Simulation summary

r2SCAN+SOC run on TiNb4C4 [I4/m, No. 87], (001) slab, 4.4 Å slab finished: electronic density of states near the Fermi level (within about 0.2 eV) = 0.459 states/eV per atom
DFT-PBEsol run on ZrAg4, (110) thin film, ~14 Å thick ({210} of the parent cubic lattice), outermost Ag replaced by Cu finished: electronic density of states near the Fermi level (within about 0.2 eV) = 0.476 states/eV per atom
hybrid DFT (HSE06) run on Sc4PtNi3 [R-3m], (11-20) surface, 8.9 Å film (remark: doubtful) finished: electronic density of states near the Fermi level (within about 0.2 eV) = 0.398 states/eV per atom
hybrid DFT (HSE06) run on LaRhAsF [P4/nmm, No. 129], (101) slab, 10.9 Å slab finished: electronic density of states near the Fermi level (within about 0.2 eV) = 0.198 states/eV per atom
DFT-PBEsol run on Zn2In3 [P4/mbm], (101) surface, 12.6 Å film (remark: doubtful) finished: electronic density of states near the Fermi level (within about 0.2 eV) = 0.435 states/eV per atom
DFT (r2SCAN) run on Tb2O3 [P-3m1], (0001) surface, 5.8 Å film (remark: doubtful: the cells may be in different spin or electronic states, so their differences needn't come from the stated change) finished: electronic density of states near the Fermi level (within about 0.2 eV) = 2.056 states/eV per atom, electron spin polarization in an energy window around E_F = -100 %, largest on-site spin moment = 5.876 μB
hybrid DFT (HSE06) run on Ir4Rh4Ni, (110) thin film, around 11 Å in thickness, indices relative to the ordered structure's axes finished: electronic density of states near the Fermi level (within about 0.2 eV) = 0.775 states/eV per atom
rMS-RPBEl run on NbPdZn2 [P4/mmm, No. 123], (110) slab, 6.1 Å slab (remark: doubtful) finished: electronic density of states near the Fermi level (within about 0.2 eV) = 0.772 states/eV per atom